First-principles data

1. aqueous reaction SnF3-NHSn(OH)3 + F⁻ (Sn–N cleavage, cluster model of an oxidized Sn nitride surface), with 3 extra explicit water molecules and 1 M etchant, route where the new group first attaches to the metal: LC-ωPBE-D3(BJ)/SMD//B3LYP-D4 (remark: this method missed its lab check; the change with temperature is unreliable; a lower path may exist; the metal has fewer neighbors than in many solids, so may react far more easily than its film; the metal may hold too few waters; ωB97M-V's barriers on metals are below measured ones; forms with a further bridge, which can be much lower, were left out) log10 of the per-bond transition state theory rate in s⁻¹ at 80 °C in 1 M etchant -4.0
2. aqueous silicon–hydrogen bond oxidation in the SiH(SiH3)F–H cluster model of Si with H2O2 as the oxidizer, microsolvated by 3 additional H2O, c(etchant) = 1 mol/L, oxidation in multiple steps: LC-ωPBE-D3(BJ)/SMD//B3LYP-D4 (remark: this method missed its lab check; the change with temperature is unreliable) log10 of the per-bond transition state theory rate in s⁻¹ at 80 °C in 1 M etchant -8.1
3. H3O⁺-assisted hydrolysis of the Ti–N bond of TiF3-NHTi(OH)3 (a model cluster for the oxidized titanium nitride surface) in water, 3 additional explicit water molecules, 1 M etchant, hydrolysis: LC-ωPBE-D3(BJ)/SMD//B3LYP-D4 (remark: this method missed its lab check; the change with temperature is unreliable; the metal has fewer neighbors than in many solids, so may react far more easily than its film; the metal may hold too few waters; ωB97M-V's barriers on metals are below measured ones; forms with a further bridge, which can be much lower, were left out) log10 of the per-bond transition state theory rate in s⁻¹ at 80 °C in 1 M etchant 5.9, log10 of the per-bond transition state theory rate in s⁻¹ at 160 °C in 1 M etchant 7.2
4. Si-O bond-breaking step in wet etching of low-k SiCOH (modeled by the Si(OSiH3)2(CH3)-OSiH3 cluster) by H3PO4 in water, with 3 extra explicit water molecules and 1 M etchant, via an associative route: PBE0-D3(BJ)/SMD//B3LYP-D4 (remark: this method missed its lab check; the change with temperature is unreliable) log10 of the per-bond transition state theory rate in s⁻¹ at 160 °C in 1 M etchant -1.2
5. HBr-mediated Al–O bond scission in the Al2O3 model cluster Al(OH)2(H2O)-OAl(OH)2(H2O) in water, 3 more waters included explicitly, 1 mol dm⁻³ etchant with its components already associated, proceeds directly with no adduct: LC-ωPBE-D3(BJ)/SMD//B3LYP-D4 (remark: this method missed its lab check; the change with temperature is unreliable; the metal has fewer neighbors than in many solids, so may react far more easily than its film; the metal may hold too few waters; ωB97M-V's barriers on metals are below measured ones; forms with a further bridge, which can be much lower, were left out) per-bond log10 TST rate (rate in s⁻¹) for 1 M preassociated etchant at T = 80 °C 3.8
6. reaction of SiH3-SiH3 with H2O in water breaking the Si-Si bond (Si cluster model), no additional explicit H2O molecules, 1 mol/L etchant, direct route without an adduct: DLPNO-CCSD(T)/CBS//B3LYP-D4 plus ωB97M-V/SMD solvation (remark: this method missed its lab check; the change with temperature is unreliable) common logarithm of the transition-state theory (TST) rate per bond per second in pure water at 80 °C -15.4, common logarithm of the transition-state theory (TST) rate per bond per second in pure water at 160 °C -10.9
7. HF2⁻ cleavage of Si-C in SiF3-CH2Cl(aq), a cluster model of a low-κ film as made or after plasma, with 3 extra explicit water molecules and 1 M etchant, via an associative route: DLPNO-CCSD(T)/CBS//B3LYP-D4 plus ωB97M-V/SMD solvation (remark: this method missed its lab check; the change with temperature is unreliable) log10 of the per-bond transition state theory rate in s⁻¹ at 80 °C in 1 M etchant -1.1
8. the aqueous oxidation of the Si-Si bond of SiH2(NH2)-SiH3 (a cluster model of silicon-rich nitride) by H2O2, 3 further explicit waters, etchant at 1 mol/L, multistep oxidation: ωB97M-V/C-PCM//B3LYP-D4 (remark: this method missed its lab check; the change with temperature is unreliable; probably overstates the barrier, as another protonated group would leave first; probably too high, as this functional overestimates saddles with a long O-O bond) log10 of the per-bond transition state theory rate in s⁻¹ at 80 °C in 1 M etchant 2.1
9. the aqueous cleavage of the In-O bond of In(OH)2(H2O)-OZn(OH)(H2O)2 (a cluster model of an oxide of In, Ga, Zn or Sn, such as IGZO or ITO) by HF, 3 further explicit waters, etchant at 1 mol/L, a path on which the metal first binds the new group: r²SCAN-D4/SMD//B3LYP-D4 (remark: this method missed its lab check; the change with temperature is unreliable; the metal has fewer neighbors than in many solids, so may react far more easily than its film; the metal may hold too few waters; ωB97M-V's barriers on metals are below measured ones; forms with a further bridge, which can be much lower, were left out) log10 of the per-bond transition state theory rate in s⁻¹ at 80 °C in 1 M etchant 8.0
10. aqueous cleavage of the Si-O bond of Si(OH)F2-OH by HO2⁻ (keeping its O-O bond), with 3 extra explicit water molecules and 1 M etchant, via an associative route: ωB97M-V/C-PCM//B3LYP-D4 (remark: this method missed its lab check; the change with temperature is unreliable) log10 of the per-bond transition state theory rate in s⁻¹ at 80 °C in 1 M etchant -0.5
11. the aqueous cleavage of the W-O bond of WO2(OH)-OWO2OH (a cluster model of WO3) by H3PO4, no further explicit waters, etchant at 1 mol/L, a path on which the metal first binds the new group: ωB97M-V/C-PCM//B3LYP-D4 (remark: this method missed its lab check; the change with temperature is unreliable; rough, as its top isn't a saddle; the metal has fewer neighbors than in many solids, so may react far more easily than its film; the metal may hold too few waters; ωB97M-V's barriers on metals are below measured ones; forms with a further bridge, which can be much lower, were left out) log10 of the per-bond transition state theory rate in s⁻¹ at 80 °C in 1 M etchant 3.5, log10 of the per-bond transition state theory rate in s⁻¹ at 160 °C in 1 M etchant 5.2
12. the aqueous oxidation of the Si-Si bond of Si(OH)3-SiH2CH3 (a cluster model of carbon-doped silicon) by peracetic acid, 3 further explicit waters, etchant at 1 mol/L, multistep oxidation: ωB97M-V/C-PCM//B3LYP-D4 (remark: this method missed its lab check; the change with temperature is unreliable) log10 of the per-bond transition state theory rate in s⁻¹ at 80 °C in 1 M etchant -0.4
13. Si–N bond cleavage by aqueous OH⁻ in the silicon nitride cluster model SiF3-N(SiH3)2, with 2 extra explicit water molecules and 1 M etchant, via an associative route: DLPNO-CCSD(T)/CBS//B3LYP-D4 plus ωB97M-V/SMD solvation (remark: this method missed its lab check; the change with temperature is unreliable; ωB97M-V's Si-N barriers are far below those from measured etch rates) log10 of the per-bond transition state theory rate in s⁻¹ at 80 °C in 1 M etchant 0.5
14. aqueous scission of the germanium–oxygen bond in GeH(SiH3)2-OH (a molecular model for SiGe) by HF in the presence of H3O⁺, reactants plus 3 explicit H2O, preformed etchant complex conc. 1 M, associative mechanism: ωB97M-V/C-PCM//B3LYP-D4 (remark: this method missed its lab check; the change with temperature is unreliable; rough, as its top isn't a saddle) per-bond log10 TST rate (rate in s⁻¹) for 1 M preassociated etchant at T = 80 °C 9.1
15. acidic Si–O hydrolysis (cluster: Si(CH3)(OH)2-OSiH3, model for: low-k SiCOH, etchant: aq. H3O⁺), no additional explicit waters, 1 M etchant, associative pathway: LC-ωPBE-D3(BJ)/SMD//B3LYP-D4 (remark: this method missed its lab check; the change with temperature is unreliable; with so few waters the barrier may be far off) log10 of the per-bond transition state theory rate in s⁻¹ at 80 °C in 1 M etchant 1.6, log10 of the per-bond transition state theory rate in s⁻¹ at 160 °C in 1 M etchant 3.5
16. the aqueous cleavage of the Si-N bond of Si(OPO(OH)2)(OH)2-NHSiH3 (a cluster model of nitride in phosphoric acid) by HF2⁻ with NH4⁺, 3 further explicit waters, etchant at 1 mol/L, its parts already together, associative path: PBE0-D3(BJ)/SMD//B3LYP-D4 (remark: this method missed its lab check; the change with temperature is unreliable; ωB97M-V's Si-N barriers are far below those from measured etch rates) per-bond log10 TST rate (rate in s⁻¹) for 1 M preassociated etchant at T = 80 °C 9.4
17. aqueous silicon–hydrogen bond oxidation in the SiH(SiH3)2–H cluster model of Si with HOCl as the oxidizer, oxidation by a one-step mechanism, 1 mol dm⁻³ etchant, 3 explicit water molecules added: LC-ωPBE-D3(BJ)/SMD//B3LYP-D4 (remark: this method missed its lab check; the change with temperature is unreliable; only the oxidant's O transfer was searched, and its Cl transfer may be much faster) log10 of the per-bond transition state theory rate in s⁻¹ at 80 °C in 1 M etchant -12.4
18. the aqueous cleavage of the Si-C bond of Si(OSiH3)2(OH)-CH3 (a cluster model of a low-k organosilicate) by F⁻ with NH4⁺, 3 further explicit waters, etchant at 1 mol/L, its parts already together, direct path with no adduct: PBE0-D3(BJ)/SMD//B3LYP-D4 (remark: this method missed its lab check; the change with temperature is unreliable) per-bond log10 TST rate (rate in s⁻¹) for 1 M preassociated etchant at T = 80 °C -15.2
19. aqueous cleavage of the Si-Si bond of SiF-Si at a corner of a ten-atom cage cut from silicon and capped with H, as on a (111) face (a cluster model of silicon) by F⁻ with NH4⁺, reactants plus 3 explicit H2O, preformed etchant complex conc. 1 M, associative mechanism: r²SCAN-D4/SMD//B3LYP-D4 (remark: this method missed its lab check; the change with temperature is unreliable; B3LYP-D4 and ωB97M-V disagree, so the saddle may be misplaced) per-bond log10 TST rate (rate in s⁻¹) for 1 M preassociated etchant at T = 80 °C -1.1
20. Ge(GeH3)(SiH3)2-H + CH3CO3H reaction in water (Ge-H bond oxidation, SiGe cluster model), oxidation by a one-step mechanism, 1 mol dm⁻³ etchant, 3 explicit water molecules added: r²SCAN-D4/SMD//B3LYP-D4 (remark: this method missed its lab check; the change with temperature is unreliable; B3LYP-D4 and ωB97M-V disagree, so the saddle may be misplaced; ωB97M-V's barriers for Ge and SiGe are far above those from measured etch rates) log10 of the per-bond transition state theory rate in s⁻¹ at 80 °C in 1 M etchant 2.8
21. the aqueous cleavage of the Si-O bond of Si(OH)2-O in the ring Si(OH)2O(SiH2O)4 (a cluster model of SiO2) by two HF, 3 further explicit waters, etchant at 1 mol/L, its parts already together, associative path: LC-ωPBE-D3(BJ)/SMD//B3LYP-D4 (remark: this method missed its lab check; the change with temperature is unreliable) per-bond log10 TST rate (rate in s⁻¹) for 1 M preassociated etchant at T = 80 °C 3.3
22. hydrolysis of the Si–O bond in the SiO2 cluster model Si(OH)2F-OSiH3 by H2O in aqueous solution, cluster-continuum, 1 added explicit waters, pure H2O, addition–elimination via an adduct: r²SCAN-D4/SMD//B3LYP-D4 (remark: this method missed its lab check; the change with temperature is unreliable) common logarithm of the transition-state theory (TST) rate per bond per second in pure water at 80 °C 1.2, common logarithm of the transition-state theory (TST) rate per bond per second in pure water at 160 °C 1.7
23. the aqueous cleavage of the Hf-O bond of Hf(OH)3-OAl(OH)2(H2O) (a cluster model of doped or mixed HfO2) by OH⁻, 3 further explicit waters, etchant at 1 mol/L, hydrolysis: PBE0-D3(BJ)/SMD//B3LYP-D4 (remark: this method missed its lab check; the change with temperature is unreliable; the metal has fewer neighbors than in many solids, so may react far more easily than its film; the metal may hold too few waters; ωB97M-V's barriers on metals are below measured ones; forms with a further bridge, which can be much lower, were left out) log10 of the per-bond transition state theory rate in s⁻¹ at 80 °C in 1 M etchant 5.8
24. F⁻-mediated scission of the Si-Si σ bond in SiH3-SiH3 in water (cluster model of silicon), 1 further explicit water, etchant at 1 mol/L, associative path: r²SCAN-D4/SMD//B3LYP-D4 (remark: this method missed its lab check; the change with temperature is unreliable; rough, as its top isn't a saddle; with so few waters the barrier may be far off) log10 of the per-bond transition state theory rate in s⁻¹ at 80 °C in 1 M etchant 4.3